Calculated properties

[DFT-PBEsol] LiFeP in P4/nmm, (100) surface, 5.5 Å film (remark: doubtful): average nearest-neighbor distance ⟨dNN⟩ = 2.301 Å, film thickness measured between the outermost atomic centers = 3.727 Å, closest atom–atom distance = 2.136 Å
[DFT-PBE] LaNiSi (100) in I41md, film thickness 6.3 Å: average nearest-neighbor distance ⟨dNN⟩ = 2.538 Å, film thickness measured between the outermost atomic centers = 4.465 Å, closest atom–atom distance = 2.286 Å